GeSi₇(010) surface (Cmm2, #35), 14.2 Å film, hydrogen-capped by HSE06@PBE -> computed band-gap energy 1.05 eV
Sn₂ZnO₅ (Cmcm, #63) by HSE06@PBE -> computed band-gap energy 2.49 eV